Computed values

With r²SCAN+U shifted to the HSE06 gap, we obtain for SrTiF5 in C2/c an index of refraction at 589 nm along a principal axis tilted 40° from a of 1.53, a real part of the refractive index for E ∥ b at 589 nm of 1.55 and a n(589 nm) at 47° from c of 1.56.